Q: What does GAM give for In2Al2PAs3 in R3m?
A: The heat of formation is 0.05 eV atom⁻¹.

Q: What does DFT (LDA) give for SnNaBr3 in Cmc21, No. 36?
A: The heat of formation is -1.31 eV atom⁻¹.

Task: estimate the DFT-HSE06 result for HfNbZnIn in P4mm.
Answer: heat of formation -0.12 eV atom⁻¹

Q: What does DFT-r2SCAN give for Cu3Mo in P63/mmc, No. 194?
A: The heat of formation is 0.36 eV atom⁻¹.

Task: estimate the DFT-PBEsol result for MoPt2-type CrNi2 in Immm.
Answer: heat of formation -0.04 eV atom⁻¹

Q: What does HSE06+D3(BJ) give for In4SeS3 in Cm?
A: The heat of formation is -0.67 eV atom⁻¹.

Q: What does DFT-PBEsol give for Sn2Si3Ge3 in Cm, No. 8?
A: The heat of formation is 0.11 eV atom⁻¹.

Task: estimate the MS-B86bl result for Al3NiNb2 in R-3m, No. 166.
Answer: heat of formation -0.51 eV atom⁻¹

In the lab, Na2Te (Fm-3m) shows a formation enthalpy of -343.2 kJ/mol.
Task: estimate the PET-OMAD-S (machine-learned potential) result for Na2Te in P4/nmm, No. 129.
Answer: heat of formation -0.86 eV atom⁻¹

Task: estimate the WC result for TaLaPbSrO6 in Cm, No. 8 (remark: doubtful: it includes the strain energy of another functional's geometry).
Answer: heat of formation -2.74 eV atom⁻¹

Q: What does DFT-PBEsol give for In6P3As2Sb in P-4m2?
A: The heat of formation is -0.16 eV atom⁻¹.

Q: What does DFT-r2SCAN give for AlAgS2 in P63/mmc, No. 194?
A: The heat of formation is -0.88 eV atom⁻¹.

Task: estimate the OFR2 result for AlMo2Ti3 in P4/mmm, No. 123.
Answer: heat of formation -0.24 eV atom⁻¹

Task: estimate the PET-MAD-S 1.6 (machine-learned potential) result for ZrHf3GeSi in C2, No. 5.
Answer: heat of formation -0.77 eV atom⁻¹

Task: estimate the DFT-HSE06 result for Ca3BN3 in P4/mmm, No. 123.
Answer: heat of formation -1.08 eV atom⁻¹

Task: estimate the DFT-PBEsol result for AuAg3Fr4S4 in C2/m, No. 12.
Answer: heat of formation -0.65 eV atom⁻¹

Q: What does DFT (LDA) give for InHgCl in F-43m, No. 216?
A: The heat of formation is -0.47 eV atom⁻¹.

Task: estimate the DFT-r2SCAN result for PdNi2Co in R-3m, No. 166.
Answer: heat of formation 0.06 eV atom⁻¹

Q: What does HSE06+D3(BJ) give for PtHfS3Se in Cm, No. 8?
A: The heat of formation is -1.18 eV atom⁻¹.

Q: What does MACE-MPA-0 (machine-learned potential) give for Sr2CaInN in P4/mmm?
A: The heat of formation is -0.53 eV atom⁻¹.

Q: What does SevenNet-0 (machine-learned potential) give for TiWC2 in R3m?
A: The heat of formation is -0.46 eV atom⁻¹.

Task: estimate the MACE-MPA-0 (machine-learned potential) result for Ni3La2Ge in P-6m2, No. 187.
Answer: heat of formation -0.52 eV atom⁻¹

Task: estimate the SevenNet-0 (machine-learned potential) result for Ta3TiC2 in P3m1, No. 156.
Answer: heat of formation -0.67 eV atom⁻¹

Task: estimate the SG4 result for IrTiGeSi in P4mm, No. 99.
Answer: heat of formation -0.51 eV atom⁻¹